| Formula | Symmetry | Functional | Computed band gap [eV] |
|---|---|---|---|
| Tl3Al2GaSe4Te2 | Cm | evGW@r2SCAN | 0.6 |